{"formula": "cubic HfC (hafnium monocarbide)", "sg": "Fm3̄m, No. 225", "case": "vacancy-mediated iridium diffusion, on the Hf sublattice, in a pair with one Hf vacancy", "xc": "optB86b-vdW on r2SCAN geometries", "remark": "the same calculation in r2SCAN missed its lab check", "activation energy of diffusion at a fixed vacancy concentration [eV]": 4.16}
{"formula": "cubic calcium fluoride", "case": "rhenium atom occupying a calcium lattice site (Re(Ca))", "xc": "hybrid DFT (HSE06)", "remark": "spin-orbit coupling matters here, and is left out; less sure for a partly filled d or f shell; the host's gap may be too narrow", "transition level above valence band (-2/-3) [eV]": 9.04, "transition level below conduction band (-2/-3) [eV]": 0.40}
{"formula": "complexation reaction [Pb(H₂O)₆]²⁺ + Br⁻ → [PbBr(H₂O)₄]⁺ + 2 H₂O in water", "xc": "r2SCAN-D4/SMD//B3LYP-D4 with 12 explicit outer waters", "remark": "the same calculation in ωB97M-V/SMD missed its lab check; the method's mean absolute error on like measurements is 2.9 log units", "log10 of the binding constant at 25 °C": 0.0}
{"formula": "reaction Al(N(CH3)2)3* → Al(N(CH3)2)2* + N(CH3)2* on Al-terminated RuAl(100) precovered with 14.9 Al per nm²", "case": "surface cell area 1.61 nm²", "xc": "optB88-vdW//rev-vdW-DF2", "remark": "the same calculation in rev-vdW-DF2 missed its lab check on clean surfaces' barriers; the layer is metastable", "energy of the transition state relative to the gas-phase reactant [eV]": -1.53, "energy of the transition state less that on the clean surface, both relative to the gas [eV]": 0.74}
{"formula": "α-cristobalite SiO2(101) with 4.9 single silanols per nm²", "case": "band of the Si-O stretch of OH bonded to Si (mixed with the motion of the slab's own bonds; 3 modes per cell) at the reacting site after the step Mo(CO)6 → Mo(CO)5* + CO, 1.6 nm² cell", "xc": "r2SCAN+rVV10", "remark": "not checked against measurements; the product may have lower forms", "infrared intensity (per cell, field normal to the surface) [km/mol]": 140}
{"formula": "monoclinic hafnia", "sg": "P2₁/c, No. 14", "case": "fluorine–yttrium defect pair (F(O)–Y(Hf)), charge -1, spin 1/2, on the O site with 3 Hf at a mean 2.08 Å, about C1 symmetry, nucleus: Y with 6 O at 2.15 to 2.33 Å and 1 F at 2.24 Å, part of the defect, 4.22 Å from the atom with the most spin", "xc": "hybrid DFT (HSE06)", "remark": "hardly checked against measurements for such a metal; the isotropic part lacks core polarization", "isotropic ⁸⁹Y hyperfine coupling a [MHz]": 0.05, "axial ⁸⁹Y hyperfine coupling b (A∥ = a + 2b) [MHz]": 0.02}
{"formula": "amorphous Ga-Zn-O with Ga:Zn = 2:1", "case": "O atom (bonded to 2 Ga and 1 Zn; 3.11 Å from the defect) at an O vacancy holding one H (charge -1; as H on metal; the missing O was bonded to 2 Ga and 1 Zn; nearest metals Zn at 1.8 Å, Ga at 1.8 Å, Ga at 2.4 Å, Ga at 3.0 Å and Ga at 3.2 Å)", "xc": "HSE06 on r2SCAN geometries", "remark": "such values missed their lab check; a learned potential made the glass; it may ionize in a larger cell; metals trap two of the electrons", "quadrupole coupling C_Q of ¹⁷O [MHz]": -4.60}
{"formula": "Ta(110) slab with a single Pd-for-Ta substitution at 2.2 Å depth", "xc": "BEEF-vdW on rescaled rev-vdW-DF2 geometries", "remark": "the same calculation in rev-vdW-DF2 missed its lab check on pure metals", "substitution energy (Pd taken from solid Pd, Ta returned to solid Ta) [eV]": -0.10, "segregation energy (from the like site 4.6 Å deep, negative if this site is favored) [eV]": 0.53}